Computed values

| formula | space group | case | method | remark | result |
|---|---|---|---|---|---|
| W3Mo2 | Fmmm | +0.75% uniaxial strain along [001] | r2SCAN | - | volume per atom 15.9 Å^3/atom |
| ScHf2Cr9 | R-3m | - | MACE-MPA-0 (machine-learned potential) | - | softest optical mode frequency at q = 0 (negative if unstable) 100.8 1/cm |
| Mg2YAsO6 | R3 | R3 order with 23% unlike pairs | PBEsol | - | volume per atom 10.7 Å^3/atom |
| Ag5Au2 | I4/mmm | +2% biaxial strain in the (100) plane | LDA | doubtful: the k-mesh, or the interpolation on it, may be too coarse | N(E) within ~0.2 eV of E_F 0.253 states/eV per atom |